| Compound | Symmetry | Case | Method | Remark | Isotropic component of the aluminum-27 hyperfine interaction [MHz] | b(²⁷Al) = (A_∥ − A_iso)/2 [MHz] |
|---|---|---|---|---|---|---|
| AlN | - | W incorporated on the Al sublattice, charge -1, spin 2, about Cs symmetry, nucleus: Al with 4 N at 1.85 to 1.91 Å, 3.07 Å from the atom with the most spin | DD-PBE0 on HSE06 geometries | sensitive to the k-mesh; the isotropic part lacks core polarization | 8.22 | 0.79 |
| corundum (Al2O3) | - | C–Zr defect pair (C_O–Zr_Al), charge 0, spin 1/2, about C1 symmetry, nucleus: Al with 6 O at 1.85 to 1.98 Å, 4.56 Å from the atom with the most spin | r2SCAN on HSE06 geometries | the isotropic part lacks core polarization | 7.51 | 0.87 |
| MgO | - | Al–H defect pair (Al_Mg–H_i), charge +1, spin 1/2, about Cs symmetry, nucleus: Al with 6 O at 1.89 to 1.99 Å, part of the defect, 3.5 Å from the atom with the most spin | DD-PBE0 on HSE06 geometries | this charge is never the stable one; the isotropic part lacks core polarization | 7.74 | 1.01 |
| 4H-SiC | #186 | Al–F defect pair (Al_Si–F_i), 4H polytype, charge -1, spin 1/2, on the hexagonal site of Si, about C1 symmetry, nucleus: Al with 1 F at 1.77 Å and 3 C at 1.94 to 1.99 Å, part of the defect, 2.44 Å from the atom with the most spin | r2SCAN on HSE06 geometries | this charge is never the stable one; the isotropic part lacks core polarization | -15.1 | 6.27 |